- tetragonal Rh3SnB in P4/mbm, no. 127, Mössbauer hyperfine parameters of 119Sn: r2SCAN isomer shift at Sn nuclei (CaSnO3 or SnO2 standard) 1.49 mm/s, Mössbauer quadrupole splitting of tin -1.67 mm/s, Vzz(Sn) 20.1 ×10²¹ V/m², tin electric field gradient (EFG) asymmetry parameter 0.16
- Ba3GeN in C2/m: r2SCAN+rVV10 me* at 15° from the ab-plane normal 0.41 m_e, b-axis electron effective mass 0.46 m_e, me* at 15° from a 2.8 m_e
- rhombohedral RbCeZn2Br8 in R-3, no. 148: r2SCAN+U valence-band separation Ev1 − Ev2 within the VBM spin channel 0.27 eV, energy separation between the spin-up and spin-down valence-band maxima 0.27 eV
- monoclinic RbCaCoBr5 in C2/c, no. 15: r2SCAN+U+rVV10 valence-band separation Ev1 − Ev2 within the VBM spin channel 0.00 eV
- monoclinic Ba4PtRe2O12 in C2/m, no. 12: r2SCAN calculated min. direct gap (incl. SOC) 1.04 eV
- orthorhombic LaNi2Cu10 in Fmmm, no. 69: r2SCAN V/N 13 A^3/atom
- monoclinic SrNb2O6 in C2/m, no. 12: r2SCAN elastic constant C11 139 GPa, elastic constant C12 76.8 GPa, elastic constant C13 70.3 GPa, elastic constant C22 237 GPa, elastic constant C23 51.2 GPa, elastic constant C33 129 GPa
- monoclinic CoNi3Pt in P21/m, no. 11: r2SCAN per-atom electron population of the occupied Co(3d) states 7.7, normalized first moment of the occupied Co 3d projected density of states about EF -3.13 eV, per-atom electron population of the occupied Ni(3d) states 8.8, normalized first moment of the occupied Ni 3d projected density of states about EF -2.26 eV, per-atom electron population of the occupied Pt(5d) states 9.0, normalized first moment of the occupied Pt 5d projected density of states about EF -4.19 eV
- orthorhombic Ni14CuAl in Amm2, no. 38: r2SCAN worst-axis ρ0λ 10.2 ×10⁻¹⁶ Ω m², current spin polarization 54 %
- tetragonal Ti2FeIr2AuAl2 in P-4m2, no. 115: r2SCAN total magnetic moment per atom 0.0 μ_B/atom
- rhombohedral Zn2CrV3O8 in R-3, no. 148: r2SCAN+U elastic constant C15 0.6 GPa
- monoclinic Sr3CaCu in P21/m, no. 11: r2SCAN m(Ca) 0.10 μB
- LaNb7O12 in P21/c: HSE06 calculated energy band gap 1.2 eV
- tetragonal La2Pd4SbAs3 in P-4m2, no. 115: r2SCAN N(EF) 0.45 per eV per atom
- monoclinic KMoO3(IO3) in P21/c, no. 14: r2SCAN formation energy per atom -1.5 eV atom⁻¹
- hexagonal HfNiZn in P-62m, no. 189: r2SCAN average Hf Bader charge 1.58 e, average Ni Bader charge -1.23 e, average Zn Bader charge -0.35 e